r2SCAN+rVV10 predicts that ZnCuPt2Ba4 [P-6m2] has a 11 component of the elastic stiffness tensor in Voigt notation of 53.2 GPa, a 12 component of the elastic stiffness tensor in Voigt notation of 27.3 GPa, a 13 component of the elastic stiffness tensor in Voigt notation of 8.5 GPa, a 33 component of the elastic stiffness tensor in Voigt notation of 26.9 GPa and a 44 component of the elastic stiffness tensor in Voigt notation of 2.2 GPa. r2SCAN+rVV10 predicts that AuRb5O2Se [P4/mmm] has an atomic volume of 32 Å3/atom. r2SCAN gives Gd4Ga2O9 [P21/c] a gallium 4p occupation number per atom of 0.8, a centre of gravity of the occupied Ga 4p states with respect to the top of the valence band of -2.95 eV, an oxygen 2p occupation number per atom of 4.9 and a centre of gravity of the occupied O 2p states with respect to the top of the valence band of -1.69 eV. r2SCAN+rVV10 predicts that Sn3AsSe6 [P21/m] has an incompressibility of 31 GPa.